Computed values

The (11-20) surface plane of Co-Pd-Ni compound Co<sub>3</sub>PdNi<sub>2</sub> [P3m1] (film thickness 5.1 Å) was studied in r2SCAN+rVV10 (remark: doubtful: it includes the strain energy of another functional's geometry), where its surface formation energy equals 2.43 J/m2.
Within WC, the (110) surface plane of Pt-Au-Zn compound Pt<sub>3</sub>AuZn<sub>4</sub> [P4/mmm] (film thickness 8.1 Å) (remark: doubtful: it includes the strain energy of another functional's geometry) is found to have a surface formation energy of 2.01 J/m2.
Within GAM, the (110) surface plane of Co-Pt-Ni compound Co<sub>4</sub>Pt<sub>4</sub>Ni [I4/mmm] (film thickness 11.2 Å) is found to have a surface formation energy of 2.19 J/m2.
Within HSEsol, the (110) surface plane of Fe-Pd-Ni compound Fe<sub>4</sub>Pd<sub>4</sub>Ni [I4/mmm] (film thickness 11.4 Å) (remark: doubtful: it includes the strain energy of another functional's geometry) is found to have a surface formation energy of 1.75 J/m2.
Within r²SCAN, the (001) surface plane of potassium palladium telluride K<sub>2</sub>Pd<sub>3</sub>Te<sub>4</sub> [Fmmm] (film thickness 20.2 Å) is found to have a surface formation energy of 0.08 J/m2.
Within EAM (force field), the (101) surface plane of Fe-Pt-Pd-Ni compound Fe<sub>2</sub>PtPdNi<sub>2</sub> [P4/mmm] (film thickness 5.1 Å) is found to have a surface formation energy of 2.04 J/m2.
Within LDA, the (11-20) surface plane of ZnCd<sub>3</sub>STe<sub>3</sub> [R3m] (film thickness 8.8 Å) (remark: doubtful: it includes the strain energy of another functional's geometry) is found to have a surface formation energy of 0.37 J/m2.
Within HISS, the (100) surface plane of Zr-Pt-Ga compound Zr<sub>2</sub>PtGa<sub>2</sub> [P4/mbm] (film thickness 6.5 Å) (remark: doubtful: it includes the strain energy of another functional's geometry) is found to have a surface formation energy of 2.22 J/m2.
Within r2SCAN+D3(BJ)-ATM, the (100) surface of Ag5Cu3 [C2/m] (13.5 Å film) (remark: doubtful: it includes the strain energy of another functional's geometry) is found to have a surface formation energy of 1.46 J/m2.
Within GAM, the (11-20) surface plane of Ca-Ag-Zn-Ga compound Ca<sub>4</sub>Ag<sub>2</sub>ZnGa [R-3m] (film thickness 7.7 Å) (remark: doubtful: it includes the strain energy of another functional's geometry) is found to have a surface formation energy of 0.69 J/m2.
Within r²SCAN, the (11-20) surface plane of magnesium scandium sulfide MgScS<sub>2</sub> [R-3m] (film thickness 5.4 Å) is found to have a surface formation energy of 1.10 J/m2.
Within PBEsol, the (11-20) surface plane of barium lanthanum palladium phosphide BaLaPd<sub>2</sub>P<sub>2</sub> [P-3m1] (film thickness 8.4 Å) is found to have a surface formation energy of 1.20 J/m2.